Calculated properties

Crystal; Space group; Functional; Result
Fe₃Si; I4/mmm; r²SCAN; "Drude plasma energy ħΩ_p 3.86 eV; v_F,rms 4.06 ×10⁵ m/s; ρλ 15.1 ×10⁻¹⁶ Ω m²; smallest principal plasma frequency 3.19 eV; highest plasma frequency ω_p in any direction 4.16 eV; product of bulk resistivity and mean free path (ρ_0λ) along the optimal axis 13.2 ×10⁻¹⁶ Ω m²"
Mo₂Sc₂C₃; C2/m; r²SCAN; mean atomic volume 13 Å³ per atom
Na3Y3TcO8; R-3m; r²SCAN; "conduction-band effective mass parallel to the ab plane 3.7 m_0; electron effective mass m_e* along the c direction 9.6 m_0"
Pd₄VZr₂As₄; Pm; r²SCAN; "main component V_zz of the EFG tensor at V -0.88 ×10²¹ V/m²; V-site field-gradient asymmetry parameter 0.53; magnitude of the V quadrupole coupling constant 1.11 MHz; highest V NQR frequency 0.231 MHz"